Computed values

vdW-DF2 predicts that In7AsSb6 in Cm has an electronic density of states near the Fermi level (within about 0.4 eV) of 0.080 states/eV per atom.
HISS gives YTaGe in P4/nmm an electronic density of states near the Fermi level (within about 0.4 eV) of 0.593 states/eV per atom.
DFT (r2SCAN) gives Mg2HfZr3In2 in Fmmm an electronic density of states near the Fermi level (within about 0.4 eV) of 0.771 states/eV per atom and an enthalpy of mixing ΔH_mix from the P4/mmm end members MgZr2In and MgHf2In of -0.498 meV atom⁻¹.
r2SCAN+SOC predicts that a La(Sr) center (site 1 of 2) in Sr2Cu in Pnma (substituted fraction x = 1/16) has an electronic density of states near the Fermi level (within about 0.4 eV) of 0.868 states/eV per atom.
SG4 predicts that Sb substituting for As in Pa3As4 in I-43d (1 in 16) has an electronic density of states near the Fermi level (within about 0.4 eV) of 1.487 states/eV per atom.
DFT (PBEsol) predicts that a Mg(La) (q = 0) center in CaMg2LaAg4 in R-3m (calculated in a cell of 32 atoms) has an electronic density of states near the Fermi level (within about 0.4 eV) of 0.530 states/eV per atom.
vdW-DF3-opt1 predicts that Mg substituting for Co in C15 TiCo2 in Fd-3m (1 in 16) has an electronic density of states near the Fermi level (within about 0.4 eV) of 1.377 states/eV per atom.
r2SCAN-L gives Y2ScC in C2/c an electronic density of states near the Fermi level (within about 0.4 eV) of 1.067 states/eV per atom.